Compound & Symmetry & Case & Theory & Remark & Ionization potential [eV] & experimental value \\
\hline
beta-ZrI$_{2}$ & - & two-dimensional crystal, 1 layer & r2SCAN+rVV10 & - & 4.34 & - \\
ordered Sn$_{0.5}$Ge$_{0.5}$O$_{2}$ & - & slab cut parallel to the (001) plane, about 8 Å thick ({101} on the underlying tetragonal axes), with Se for the outermost O & DFT-HSE06 & - & 5.90 & - \\
K$_{2}$PtH$_{4}$(100) surface & I4/mmm & 8.5 Å film & DFT-PBEsol & - & 5.00 & - \\
InBr & Cmcm & two-dimensional crystal, 1 layer & DFT (LDA) & - & 5.30 & - \\
InBP2 & P3m1 & (11-20) surface, 3.7 Å film & DFT-PBE & - & 5.26 & - \\
Ge$_{2}$ScSbTe$_{5}$(010) surface & Cm & 8.9 Å film & DFT-PBE & - & 4.60 & - \\
ordered Sc$_{0.5}$Al$_{0.5}$N(11$\bar{2}$0) surface & R$\bar{3}$m & 9.1 Å film & DFT-PBEsol & - & 3.78 & - \\
ScInO$_{3}$(0001) surface & R$\bar{3}$ & 14.3 Å film & DFT (LDA) & - & 6.54 & - \\
rocksalt ZnO(110) surface & - & 6.0 Å film & PBEsol+D3(BJ) & - & 4.99 & ZnO (P63mc): ionisation energy 7.3 eV (n-type, depends on adsorbed gases) \\
ordered Sc$_{0.75}$In$_{0.25}$N(11$\bar{2}$0) surface & R$\bar{3}$m & 8.1 Å film & optB88-vdW & - & 4.05 & - \\
2H-ZnSe(10$\bar{1}$0) surface & - & 7.0 Å film & DFT-PBE & - & 5.72 & ZnSe (phase not stated): ionisation energy 6.82 eV (photothreshold) \\
ordered InSe$_{0.5}$S$_{0.5}$ & R3m & two-dimensional crystal, 1 layer & PBE+D3(BJ) & doubtful & 6.31 & - \\
ordered Hf$_{0.5}$Ti$_{0.5}$Se$_{2}$ & - & two-dimensional crystal & DFT-HSE06 & - & 5.79 & - \\
wurtzite GaP(10$\bar{1}$0) surface & - & 6.6 Å film & PBE+D3 & - & 5.15 & GaP (F-43m): ionisation energy 6 eV (approximate) \\
Sc$_{3}$InAlN$_{5}$(010) surface & Imm2 & 9.0 Å film & revTPSS & - & 3.89 & - \\
ordered AlTe$_{0.5}$Se$_{0.5}$ & - & two-dimensional crystal & DFT-HSE06 & doubtful & 5.80 & - \\